DFT results

1. wolfram in Im-3m, zirconium atoms randomly occupying tungsten lattice sites, defect-to-lattice-site ratio 3.0:100, frozen ions, orientationally averaged: LDA + Kubo-Greenwood on PBEsol geometries (remark: the extrapolation to zero broadening is over 20% unsure; spin-orbit coupling, which is left out, would probably raise it) residual (zero-temperature) resistivity 3.6 μΩ·cm, concentration-normalised residual resistivity of the defects 1.2 μΩ cm per % of sites